Simulation summary

At the DFT-r2SCAN level, Ca2Ti2SnSiO10 (C2) (+2.25% biaxial strain in the (010) plane, other dimensions held) shows a lowest Γ-point phonon frequency excluding acoustic modes (imaginary reported as negative) of -215.1 cm⁻¹.
According to PBEsol on HSE06 bands+SOC, TiSiC2 (P-4m2) (-1.5% uniaxial strain along [110]) has a hole mobility parallel to the applied stress at 300 K of 62.72 cm²/(V s).
At the DFT-PBEsol level, ZnIn2SSe3 (P1) (remark: doubtful) shows a static dielectric constant κ of 11.2.
According to PBEsol+DMFT, TaCoCuAl (Pmm2) has a largest long-lived d-shell local moment in the paramagnetic state of 0.228 μ_B and a largest equal-time local magnetic moment of any d shell of 1.429 μ_B.